At the ωB97M-V//r2SCAN+rVV10 level, the reaction Mo(cht)(CO)2* + H2 → Mo(cht)(CO)(H2)* + CO on β-Si3N4(0001) with 6.0 OH and 6.0 NH per nm², carrying the product of Mo(cht)(CO)3 → Mo(cht)(CO)2* + CO (lateral cell area: 1.50 nm²) (remark: not checked against measurements; the precursor's own reaction is doubtful; the slab has a lower form) shows a reaction energy to the adsorbed products, relative to the separated reactants of 0.97 eV, a ΔE_rxn (separated reactants → separated products) of 1.03 eV and a desorption energy E_des of the gas-phase product of 0.06 eV. At the r2SCAN+rVV10 level, the reaction [C6H6N]* + Ru(EtCp)2 → EtCp* + [C6H6N]Ru(EtCp) (Ru(EtCp)2 = bis(ethylcyclopentadienyl)ruthenium) at a full inhibitor layer of aniline (bound by aniline → C6H6N* + ½ H2; 5.4 per nm²), less one molecule per cell, on clean copper (111) surface (lateral cell area: 1.48 nm²) (remark: not checked against measurements; a surface atom is drawn up, over an unknown barrier) shows a ΔE_rxn (separated reactants → separated products) of 3.97 eV. At the r2SCAN+rVV10 level, the reaction Ru(CO)3(tmm·H)* + H2 → RuH(CO)3(tmm·H)* + H* (with that H on an atom that held the fragment) on TiN(111), with a full layer of O in the places of the next N, and H on one O in three, carrying the product of O-H* + Ru(tmm)(CO)3 → O-Ru(CO)3(tmm·H)* (lateral cell area: 0.93 nm²) (remark: not checked against measurements; a product has no bond to the surface, and might desorb; other bonds change too; the precursor's own reaction is doubtful; the reference surface relaxed to a lower form) shows a reaction energy to the adsorbed products, relative to the separated reactants of -0.35 eV. At the ωB97M-V//r2SCAN+rVV10 level, the reaction O-H* + ZrCp(NMe2)3 → O-Zr(C5H5)(NMe2)2* + HNMe2 (ZrCp(NMe2)3 = (cyclopentadienyl)tris(dimethylamido)zirconium) at a full inhibitor layer of butanethiol (bound by BuSH + OH* → C4H9S* + H2O; 3.3 per nm²) on amorphous HfO2 with 6.7 OH/nm² (lateral cell area: 1.19 nm²) (remark: not checked against measurements; a surface atom is drawn up, over an unknown barrier; one patch of a glass that a learned potential made) shows a reaction energy to the adsorbed products, relative to the separated reactants of -0.37 eV and a ΔE_rxn (separated reactants → separated products) of 0.03 eV. At the ωB97M-V//r2SCAN+rVV10 level, the reaction [C7H5O2]* + MoO2Cl2 → Cl* + [C7H5O2]MoO2Cl at a full inhibitor layer of benzoic acid (bound by PhCOOH + OH* → C7H5O2* + H2O; 3.4 per nm²) on amorphous SiO2 with 4.1 OH/nm² (lateral cell area: 1.45 nm²) (remark: not checked against measurements; one patch of a glass that a learned potential made; the slab has a lower form) shows a ΔE_rxn (separated reactants → separated products) of 0.78 eV. According to r2SCAN+rVV10, the reaction Mo(PhEt)2 → Mo(PhEt)* + PhEt (Mo(PhEt)2 = bis(ethylbenzene)molybdenum) on a-WO3 surface (4.1 OH nm⁻²) representing the native oxide of tungsten (lateral cell area: 1.46 nm²) (remark: not checked against measurements; one patch of a glass that a learned potential made) has a ΔE_rxn (separated reactants → separated products) of -0.77 eV. According to HSE06-D3(BJ)//r2SCAN+rVV10, the reaction O-H* + RuCp2 → O-Ru(C5H5)* + CpH (RuCp2 = bis(cyclopentadienyl)ruthenium) on amorphous InGaZnO4 with 6.9 OH/nm² (lateral cell area: 1.16 nm²) (remark: not checked against measurements; one patch of a glass that a learned potential made; the slab has a lower form) has a reaction energy to the adsorbed products, relative to the separated reactants of 0.32 eV, a ΔE_rxn (separated reactants → separated products) of 1.88 eV, a net reaction energy with reactants and products at infinite separation and the surface annealed of 1.68 eV and a desorption energy E_des of the gas-phase product of 1.56 eV. According to rev-vdW-DF2//r2SCAN+rVV10, the reaction SiH3(NiPr2) → SiH2(NiPr2)* + H* (SiH3(NiPr2) = (diisopropylamino)silane) at a full inhibitor layer of butanethiol (bound by BuSH → C4H9S* + ½ H2; 6.1 per nm²), less one molecule per cell, on clean tungsten (110) surface (lateral cell area: 1.48 nm²) (remark: not checked against measurements; the reference layer relaxed to a lower form) has a reaction energy to the adsorbed products, relative to the separated reactants of 0.28 eV. At the r2SCAN+rVV10 level, the reaction Mo(NtBu)2(NMe2)2 → Mo(NtBu)2(NMe2)* + NMe2* (Mo(NtBu)2(NMe2)2 = bis(tert-butylimido)bis(dimethylamido)molybdenum) on native cobalt oxide, modelled as wurtzite CoO(0001) with 5.7 bridging OH/nm² (lateral cell area: 1.40 nm²) (remark: not checked against measurements) shows a reaction energy to the adsorbed products, relative to the separated reactants of -1.50 eV. At the r2SCAN+rVV10 level, the reaction C2H3O2* + H2 → AcOH + H* at a full inhibitor layer of acetic acid (bound by AcOH + OH* → C2H3O2* + H2O; 4.1 per nm²) on amorphous MoO3 with 4.1 OH per nm² (a model of molybdenum's native oxide) (1.46 nm² cell) (remark: this method missed its lab check on layers' densities and losses; one patch of a glass that a learned potential made; the reference surface relaxed to a lower form) shows a ΔE_rxn (separated reactants → separated products) of 1.06 eV. According to r2SCAN+rVV10, the reaction O-H* + Hf(NEtMe)4 → O-Hf(NEtMe)3* + HNEtMe (Hf(NEtMe)4 = tetrakis(ethylmethylamido)hafnium) on amorphous-like RuO2 layer on Ru(0001) with 3.8 surface OH per nm² (modelling Ru's native oxide) (lateral cell area: 1.57 nm²) (remark: not checked against measurements; its electronic state is in doubt; one patch of a glass that a learned potential made) has a reaction energy to the adsorbed products, relative to the separated reactants of -3.26 eV and a desorption energy E_des of the gas-phase product of 1.58 eV. At the HSE06-D3(BJ)//r2SCAN+rVV10 level, the reaction HfCl4 → HfCl3* + Cl* at a full inhibitor layer of aniline (bound by aniline + OH* → C6H6N* + H2O; 4.9 per nm²), less one molecule per cell, on hydroxylated wurtzite ZnO(0001) (5.6 bridging OH/nm²) (lateral cell area: 1.44 nm²) (remark: not checked against measurements; a product has no bond to the surface, and might desorb; a surface atom is drawn up, over an unknown barrier; other bonds change too; the polar slab has an unscreened field) shows a reaction energy to the adsorbed products, relative to the separated reactants of -1.56 eV. According to optB88-vdW//r2SCAN+rVV10, the reaction C4H10O3P* + H2 → BuPO3H2 + H* at a full inhibitor layer of butylphosphonic acid (bound by BuPO3H2 + H* → PC4H10O3* + H2; 5.1 per nm²) on Si(100)-(2×1) with two H per dimer, one on each dimer atom (lateral cell area: 1.18 nm²) (remark: r2SCAN+rVV10 missed its lab check on layers' densities and losses) has a ΔE_rxn (separated reactants → separated products) of 1.76 eV. At the r2SCAN+rVV10 level, the reaction C6H9* + H2O → BuCCH + OH* at a full inhibitor layer of 1-hexyne (bound by BuCCH → C6H9* + ½ H2; 6.3 per nm²) on clean ruthenium (0001) surface (lateral cell area: 1.57 nm²) (remark: this method missed its lab check on layers' densities and losses; other bonds change too) shows a reaction energy to the adsorbed products, relative to the separated reactants of 0.45 eV, a ΔE_rxn (separated reactants → separated products) of 2.38 eV and a desorption energy E_des of the gas-phase product of 1.93 eV. At the r2SCAN+rVV10 level, the reaction [C6H6N]* + MoO2Cl2 → Cl* + [C6H6N]MoO2Cl at a full inhibitor layer of aniline (bound by aniline → C6H6N* + ½ H2; 3.0 per nm²) on clean rhodium (111) surface (lateral cell area: 0.99 nm²) (remark: not checked against measurements; r2SCAN+rVV10's magnetism here may be an artefact) shows a reaction energy to the adsorbed products, relative to the separated reactants of -0.28 eV. According to r2SCAN+rVV10, the reaction [C6H6N]H* + Ru(EtCp)2 → [C6H6N]Ru(EtCp)* + EtCpH (Ru(EtCp)2 = bis(ethylcyclopentadienyl)ruthenium) at a full inhibitor layer of aniline (bound by aniline → aniline*; 0.9 per nm²) on a-Al2O3 with 7.2 F/nm² (lateral cell area: 1.11 nm²) (remark: not checked against measurements; one patch of a glass that a learned potential made; the slab has a lower form) has a reaction energy to the adsorbed products, relative to the separated reactants of 0.54 eV.